{"formula": "TiNb4C4", "sg": "I4/m", "case": "neutral Ti-on-Nb antisite, 36-atom cell", "xc": "r2SCAN+D3(BJ)", "density of states within about 0.4 eV of the Fermi level [states/eV per atom]": 0.386}
{"formula": "Ti₆PtIn", "sg": "Pm-3, #200", "case": "neutral C interstitial (Cᵢ), 32-atom cell", "xc": "PBEsol", "density of states within about 0.4 eV of the Fermi level [states/eV per atom]": 1.103}